transition-state theory on r2SCAN+rVV10 (no better than guessing on published processes) predicts that the initial uptake of AsH3 with no inhibitor on Si(100)-(2×1), with one Cl on each dimer atom versus amorphous SiO2 with 4.1 OH per nm² (precursor at 10 Pa) (remark: this method missed its lab check on sticking probabilities; first steps on ideal surfaces, not a film's selectivity; one patch of a glass that a learned potential made; the limits are for a further step that takes 1 s or no time; the slab has a lower form; this approach missed its lab check on selectivity) has a lower limit of log10 of the uptake rate on Cl-terminated Si over that on SiO2 (400 °C) of 5.7, a lower limit of log10 of the uptake rate on Cl-terminated Si over that on SiO2 (500 °C) of 4.9, a lower limit of log10 of the uptake rate on Cl-terminated Si over that on SiO2 (600 °C) of 4.2, a upper limit of log10 of the uptake rate on Cl-terminated Si over that on SiO2 (400 °C) of 9.6, a upper limit of log10 of the uptake rate on Cl-terminated Si over that on SiO2 (500 °C) of 8.3 and a upper limit of log10 of the uptake rate on Cl-terminated Si over that on SiO2 (600 °C) of 7.3.